Calculated properties

first transition state in the aqueous cleavage of the Ti-N bond of Ti(NH2)3-NHTi(NH2)3 (a cluster model of a nitrogen-rich nitride of Ti) by F⁻, 3 further explicit waters, etchant at 1 mol/L, a path on which the metal first binds the new group; at this point: Ti-F forms by B3LYP-D4/C-PCM => Ti(central)–N(leaving) bond length 2.125 angstrom, modulus of the imaginary frequency ωi 70 1/cm, Ti···F distance for the bond being formed 3.085 angstrom, angle θ between the incipient bond and the bond to the leaving group (LG) 96 deg
the second transition state in the aqueous cleavage of the Ti-N bond of Ti(NH2)3-NHTi(NH2)3 (a cluster model of a nitrogen-rich nitride of Ti) by HF with H3O⁺, 3 further explicit waters, etchant at 1 mol/L, its parts already together, a path on which the metal first binds the new group; at this point: 2 H transfers by B3LYP-D4/C-PCM => Ti(central)–N(leaving) bond length 2.145 angstrom, modulus of the imaginary frequency ωi 944 1/cm
second transition state in the aqueous cleavage of the Ti-N bond of Ti(OH)3-NHTi(OH)3 (a cluster model of the oxidised surface of a nitride of Ti) by NH2OH (by its O), 3 further explicit waters, etchant at 1 mol/L, a path on which the metal first binds the new group; at this point: H transfer by B3LYP-D4/C-PCM => Ti(central)–N(leaving) bond length 2.159 angstrom, modulus of the imaginary frequency ωi 661 1/cm
first transition state in the aqueous cleavage of the Ti-N bond of Ti(OH)3-NHTi(OH)3 (a cluster model of the oxidised surface of a nitride of Ti) by HBr, 3 further explicit waters, etchant at 1 mol/L, its parts already together, a path on which the metal first binds the new group; at this point: Ti-Br forms by B3LYP-D4/C-PCM (remark: the vibrations don't confirm a saddle) => Ti(central)–N(leaving) bond length 2.023 angstrom, modulus of the imaginary frequency ωi 27 1/cm, Ti···Br distance for the bond being formed 3.685 angstrom, angle θ between the incipient bond and the bond to the leaving group (LG) 82 deg
intermediate in the aqueous cleavage of the Ti-N bond of Ti(OH)3-NH2 (a cluster model of the oxidised surface of a nitride of Ti) by HF with H3O⁺, 3 further explicit waters, etchant at 1 mol/L, its parts already together, a path on which the metal first binds the new group; at this point: with the bond whole and a new group other than water on the metal by B3LYP-D4/C-PCM => Ti(central)–N(leaving) bond length 2.187 angstrom, Ti-F bond length (entering group) 1.853 angstrom, angle θ between the newly formed bond and the bond to the leaving group (LG) 88 deg
gaseous Ti(NCO)4, name: tetrakis(isocyanato)titanium by ωB97X-D3(BJ) => r(Ti-N) (center to ligand) 1.865 angstrom, smallest ∠(N–Ti–N) 109 deg, θ_max(N–Ti–N) 110 deg
gaseous Ti(NMe2)3(OiPr) by PBE0-D3(BJ) => Ti-N bond length (central atom to ligand) 1.899 angstrom, Ti-O bond length (central atom to ligand) 1.805 angstrom, intrinsic atomic orbital charge on the central Ti 1.35 e, central-atom Ti charge from Bader charge analysis 2.16 e
first transition state in the aqueous cleavage of the Ti-N bond of Ti(OH)3-NHTi(OH)3 (a cluster model of the oxidised surface of a nitride of Ti) by HF2⁻, 3 further explicit waters, etchant at 1 mol/L, a path on which the metal first binds the new group; at this point: Ti-F forms by B3LYP-D4/C-PCM => Ti(central)–N(leaving) bond length 2.050 angstrom, modulus of the imaginary frequency ωi 90 1/cm, Ti···F distance for the bond being formed 2.983 angstrom, angle θ between the incipient bond and the bond to the leaving group (LG) 67 deg
aqueous species Ti(NH2)3–NHTi(NH2)3, before any attack on the bond shown by the dash, its lowest tautomer has a proton moved by B3LYP-D4/C-PCM => Ti(central)–N(leaving) bond length 1.759 angstrom
the first transition state in the aqueous cleavage of the Ti-N bond of Ti(OH)3-NHTi(OH)3 (a cluster model of the oxidised surface of a nitride of Ti) by H2PO4⁻, 3 further explicit waters, etchant at 1 mol/L, a path on which the metal first binds the new group; at this point: Ti-O forms by B3LYP-D4/C-PCM => Ti(central)–N(leaving) bond length 2.042 angstrom, modulus of the imaginary frequency ωi 79 1/cm, Ti···O distance for the bond being formed 3.080 angstrom, angle θ between the incipient bond and the bond to the leaving group (LG) 65 deg
first transition state in the aqueous cleavage of the Ti-N bond of Ti(OH)3-NHTi(OH)3 (a cluster model of the oxidised surface of a nitride of Ti) by Cl⁻, 3 further explicit waters, etchant at 1 mol/L, a path on which the metal first binds the new group; at this point: Ti-Cl forms by B3LYP-D4/C-PCM => Ti(central)–N(leaving) bond length 1.905 angstrom, modulus of the imaginary frequency ωi 32 1/cm, Ti···Cl distance for the bond being formed 3.504 angstrom, angle θ between the incipient bond and the bond to the leaving group (LG) 88 deg
product complex of the gas-phase reaction Ti(N(CH3)2)4 + C6H5OH → Ti(OC6H5)(N(CH3)2)3 + HN(CH3)2, singlet; second reactant: a molecular model of a phenolic hydroxyl; surface modeled: an oxidised carbon mask, or a resist by ωB97X-D3(BJ) => titanium–nitrogen distance for the bond that the reaction cleaves 2.41 angstrom, Mayer bond order for the titanium–nitrogen bond that undergoes cleavage in the reaction 0.29, hydrogen–oxygen distance for the bond that the reaction cleaves 2.70 angstrom, Mayer bond order for the hydrogen–oxygen bond that undergoes cleavage in the reaction 0.00, distance between the Ti and O atoms that become bonded in the reaction 1.89 angstrom, Mayer bond order of the Ti–O bond formed in the reaction 0.81
product complex of the gas-phase protolysis Ti(N(CH3)2)4 + HCl → Ti(N(CH3)2)3Cl + HN(CH3)2, singlet by ωB97X-D3(BJ) => titanium–nitrogen distance for the bond that the reaction cleaves 2.42 angstrom, Mayer bond order for the titanium–nitrogen bond that undergoes cleavage in the reaction 0.27, hydrogen–chlorine distance for the bond that the reaction cleaves 2.90 angstrom, Mayer bond order for the hydrogen–chlorine bond that undergoes cleavage in the reaction 0.00, distance between the Ti and Cl atoms that become bonded in the reaction 2.32 angstrom, Mayer bond order of the Ti–Cl bond formed in the reaction 0.98
the first transition state in the aqueous cleavage of the Ti-N bond of Ti(OH)3-NHTi(OH)3 (a cluster model of the oxidised surface of a nitride of Ti) by NH2OH (by its O), 3 further explicit waters, etchant at 1 mol/L, a path on which the metal first binds the new group; at this point: Ti-O forms by B3LYP-D4/C-PCM => Ti(central)–N(leaving) bond length 2.082 angstrom, modulus of the imaginary frequency ωi 54 1/cm, Ti···O distance for the bond being formed 3.004 angstrom, angle θ between the incipient bond and the bond to the leaving group (LG) 74 deg
product complex of the gas-phase protolysis Ti(N(CH3)2)4 + NH3 → Ti(N(CH3)2)3(NH2) + HN(CH3)2, singlet by ωB97X-D3(BJ) => titanium–nitrogen distance for the bond that the reaction cleaves 2.43 angstrom, Mayer bond order for the titanium–nitrogen bond that undergoes cleavage in the reaction 0.24, hydrogen–nitrogen distance for the bond that the reaction cleaves 2.89 angstrom, Mayer bond order for the hydrogen–nitrogen bond that undergoes cleavage in the reaction 0.00, distance between the Ti and N atoms that become bonded in the reaction 1.94 angstrom, Mayer bond order of the Ti–N bond formed in the reaction 1.08
second intermediate in the aqueous cleavage of the Ti-N bond of Ti(OOH)(OH)2-NHTi(OH)3 (a cluster model of titanium nitride in peroxide) by HO2⁻ (keeping its O-O bond), 3 further explicit waters, etchant at 1 mol/L, a path on which the metal first binds the new group; at this point: with the bond whole and a new group other than water on the metal by B3LYP-D4/C-PCM => Ti(central)–N(leaving) bond length 2.086 angstrom
the gas-phase protolysis TiCl4 + N2H4 → Ti(NH2NH)Cl3 + HCl by ωB97X-D3(BJ) => interatomic distance R(Ti-N) of the newly created bond in the first product 1.83 angstrom, Mayer bond index for the Ti-N bond formed in the first product 1.48, q_Ti (Hirshfeld, product 1) 0.42 e, r(H–Cl) for the bond formed in the second product 1.28 angstrom, second-product Mayer bond order for the newly created H–Cl bond 0.99
first transition state in the aqueous cleavage of the Ti-N bond of Ti(OOH)(OH)2-NHTi(OH)3 (a cluster model of titanium nitride in peroxide) by HF with H3O⁺, 3 further explicit waters, etchant at 1 mol/L, its parts already together, a path on which the metal first binds the new group; at this point: Ti-F forms and H transfer by B3LYP-D4/C-PCM => Ti(central)–N(leaving) bond length 2.114 angstrom, modulus of the imaginary frequency ωi 125 1/cm, Ti···F distance for the bond being formed 2.499 angstrom, angle θ between the incipient bond and the bond to the leaving group (LG) 77 deg
second intermediate in the aqueous cleavage of the Ti-N bond of Ti(OH)3-NHTi(OH)3 (a cluster model of the oxidised surface of a nitride of Ti) by HO2⁻ (keeping its O-O bond), 3 further explicit waters, etchant at 1 mol/L, a path on which the metal first binds the new group; at this point: with the bond whole and a new group other than water on the metal by B3LYP-D4/C-PCM => Ti(central)–N(leaving) bond length 2.144 angstrom
gaseous Ti(N(CH3)2)2Cl2 by PBE0-D3(BJ) => Ti-N bond length (central atom to ligand) 1.851 angstrom, Ti-Cl bond length (central atom to ligand) 2.241 angstrom, IAO charge on the central Ti 1.25 e, central-atom Ti net charge from Bader charge analysis 2.07 e
gaseous Ti(NEtMe)4, name: tetrakis(ethylmethylamido)titanium by ωB97X-D3(BJ) => r(Ti-N) (center to ligand) 1.896 angstrom, smallest ∠(N–Ti–N) 109 deg, θ_max(N–Ti–N) 110 deg
gaseous Ti(NEt2)(OMe)3 by PBE0-D3(BJ) => Ti-N bond length (central atom to ligand) 1.881 angstrom, shortest Ti-O distance, centre to ligand 1.790 angstrom, longest Ti–O distance from central atom to ligand 1.800 angstrom, intrinsic atomic orbital charge on the central Ti 1.45 e, central-atom Ti charge from Bader charge analysis 2.26 e
the transition state in the aqueous cleavage of the Ti-N bond of Ti(OH)3-NHTi(OH)3 (a cluster model of the oxidised surface of a nitride of Ti) by acid hydrolysis with H3O⁺, 3 further explicit waters, etchant at 1 mol/L, hydrolysis; at this point: Ti-N breaks by B3LYP-D4/C-PCM => Ti(central)–N(leaving) bond length 3.173 angstrom, modulus of the imaginary frequency ωi 62 1/cm
gaseous Ti(NH2)2⁻, doublet, anion of: diamidotitanium by ωB97X-D3(BJ) => r(Ti-N) (center to ligand) 1.955 angstrom, N–Ti–N angle 138 deg
gaseous Ti(NMe2)3(OSiH3) by PBE0-D3(BJ) => Ti-N bond length (central atom to ligand) 1.884 angstrom, Ti-O bond length (central atom to ligand) 1.843 angstrom, intrinsic atomic orbital charge on the central Ti 1.36 e, central-atom Ti charge from Bader charge analysis 2.16 e
product complex of the gas-phase ligand exchange Ti(N(CH3)2)4 + Al(CH3)3 → Ti(N(CH3)2)3(CH3) + Al(N(CH3)2)(CH3)2, singlet by ωB97X-D3(BJ) => titanium–nitrogen distance for the bond that the reaction cleaves 2.32 angstrom, Mayer bond order for the titanium–nitrogen bond that undergoes cleavage in the reaction 0.35, aluminum–carbon distance for the bond that the reaction cleaves 3.90 angstrom, Mayer bond order for the aluminum–carbon bond that undergoes cleavage in the reaction 0.00, distance between the Ti and C atoms that become bonded in the reaction 2.11 angstrom, Mayer bond order of the Ti–C bond formed in the reaction 1.26
gas-phase reaction Ti(N(CH3)2)4 + Si(NH2)4 → Ti(NHSi(NH2)3)(N(CH3)2)3 + HN(CH3)2, second reactant: a molecular model of an amino group; surface modeled: silicon nitride by ωB97X-D3(BJ) (remark: the new group bends back onto the metal, which a surface may not allow) => interatomic distance R(Ti-N) of the newly created bond in the first product 1.96 angstrom, Mayer bond index for the Ti-N bond formed in the first product 0.89, q_Ti (Hirshfeld, product 1) 0.49 e
second intermediate in the aqueous cleavage of the Ti-N bond of Ti(OH)3-NHTi(OH)3 (a cluster model of the oxidised surface of a nitride of Ti) by oxalic acid, 3 further explicit waters, etchant at 1 mol/L, a path on which the metal first binds the new group; at this point: with the bond whole and a new group other than water on the metal by B3LYP-D4/C-PCM => Ti(central)–N(leaving) bond length 2.137 angstrom
gaseous Ti(NMe2)2 by PBE0-D3(BJ) => Ti-N bond length (central atom to ligand) 1.898 angstrom, intrinsic atomic orbital charge on the central Ti 0.75 e, central-atom Ti charge from Bader charge analysis 1.22 e
second transition state in the aqueous cleavage of the Ti-N bond of Ti(OOH)(OH)2-NHTi(OH)3 (a cluster model of titanium nitride in peroxide) by HF, 3 further explicit waters, etchant at 1 mol/L, a path on which the metal first binds the new group; at this point: Ti-N breaks by B3LYP-D4/C-PCM => Ti(central)–N(leaving) bond length 3.103 angstrom, modulus of the imaginary frequency ωi 75 1/cm
third transition state in the aqueous cleavage of the Ti-N bond of Ti(NH2)3-NHTi(NH2)3 (a cluster model of a nitrogen-rich nitride of Ti) by HF with H3O⁺, 3 further explicit waters, etchant at 1 mol/L, its parts already together, a path on which the metal first binds the new group; at this point: Ti-N breaks by B3LYP-D4/C-PCM (remark: the vibrations don't confirm a saddle) => Ti(central)–N(leaving) bond length 3.132 angstrom, modulus of the imaginary frequency ωi 23 1/cm
the transition state of the gas-phase ligand exchange Ti(N(CH3)2)3Cp + BH3 → TiH(N(CH3)2)2Cp + BH2N(CH3)2, singlet path, step 2 of 2 by ωB97X-D3(BJ) => titanium–nitrogen distance for the bond that the reaction cleaves 3.23 angstrom, Mayer bond order for the titanium–nitrogen bond that undergoes cleavage in the reaction 0.06, boron–hydrogen distance for the bond that the reaction cleaves 1.47 angstrom, Mayer bond order for the boron–hydrogen bond that undergoes cleavage in the reaction 0.40, distance between the Ti and H atoms that become bonded in the reaction 1.76 angstrom, Mayer bond order of the Ti–H bond formed in the reaction 0.56